{"compound": "tetragonal Ta8W", "space_group": "No. 139", "system": "neutral tungsten-on-tantalum antisite defect (14-fold site), 27-atom cell", "method": "DFT (r2SCAN)", "mean outward shift of the defect site's first shell of neighbours [Å]": -0.015, "largest shift of a host atom [Å]": 0.042}
{"compound": "AsMnS4", "system": "sheet", "method": "PBEsol+DMFT", "largest lasting moment of a d shell in the paramagnet [μB]": 2.433, "largest instantaneous moment of a d shell [μB]": 2.819}